According to r²SCAN, Ag1 Bi2 La1 Li2 (P-3m1) has a mean electron effective mass of 0.28 electron masses.
At the LDA level, As2 Bi1 Ca4 Mg2 Sb1 (Cm) (+0.5% uniaxial strain along [001]) (remark: doubtful) shows a mean electron effective mass of 0.30 electron masses.
According to LDA, C$_{2}$H$_{6}$Zn (P2$_{1}$/c) (at 3 GPa) (remark: doubtful) has a mean electron effective mass of 1.79 electron masses.
At the PBEsol level, Br6 Ga1 Y1 (Fm-3m) shows a mean electron effective mass of 0.24 electron masses.
At the vdW-DF-C09 level, Ba1 Bi1 Hg1 Na1 (F-43m) (+1% biaxial strain in the (111) plane) (remark: doubtful) shows a mean electron effective mass of 0.28 electron masses.
According to r2SCAN+D3(BJ), C$_{6}$H$_{6}$N$_{4}$O$_{2}$ (P-1) (remark: doubtful) has a mean electron effective mass of 2.65 electron masses.
At the r²SCAN level, Mg1 Pb2 Te4 Zn1 (Pm) shows a mean electron effective mass of 0.48 electron masses.
At the TPSS level, Ga2 O7 Si2 (C2/m) shows a mean electron effective mass of 0.37 electron masses.
According to LAK, As2 S1 Se2 (R-3m) (-1.2% uniaxial strain along [11-20]) (remark: doubtful) has a mean electron effective mass of 0.23 electron masses.
At the PBEsol level, Cl3 K1 Mn1 (Pm-3m) (remark: doubtful) shows a mean electron effective mass of 2.60 electron masses.
At the LDA level, WCl6 (R-3) (+4.5% shear strain between [1-100] and [11-20]) (remark: doubtful) shows a mean electron effective mass of 1.48 electron masses.
According to TASK, RbSeO2F (P21/m) (+1.6% biaxial strain in the (001) plane) (remark: doubtful) has a mean electron effective mass of 1.52 electron masses.
At the MVS level, C$_{14}$H$_{16}$N$_{2}$Se$_{6}$ (P-1) (at 4 GPa) shows a mean electron effective mass of 1.39 electron masses.
According to AM05, CdZnTe2 (P-4m2) (+1% uniaxial strain along [110]) has a mean electron effective mass of 0.07 electron masses.
At the r²SCAN level, InAl2As2Sb (Cm) shows a mean electron effective mass of 0.10 electron masses.
At the HSE06 level, In4Al2P3As3 (P3m1) shows a mean electron effective mass of 0.09 electron masses.
At the r²SCAN level, C$_{6}$H$_{6}$GaIO$_{2}$ (P-1) shows a mean electron effective mass of 2.62 electron masses.
According to r²SCAN, Lu4Si3GeO14 (R-3m) has a mean electron effective mass of 0.55 electron masses.
According to r2SCAN+rVV10, cubic PbZrO$_{3}$ has a mean electron effective mass of 0.28 electron masses.
At the LDA level, Br2 Cl2 Li1 Tl1 (Cm) shows a mean electron effective mass of 0.40 electron masses.
At the HLE17 level, C2 Mg1 (P4$_{2}$/mnm) (-1.5% biaxial strain in the (100) plane) shows a mean electron effective mass of 0.50 electron masses.
At the PBEsol level, Cd3 Ge1 S3 Te1 (Amm2) shows a mean electron effective mass of 0.40 electron masses.
At the PBEsol level, F4 O2 Rb2 Te1 (I4/m) shows a mean electron effective mass of 0.89 electron masses.
At the LDA level, O6 Sb2 Zn1 (C2/m) shows a mean electron effective mass of 0.17 electron masses.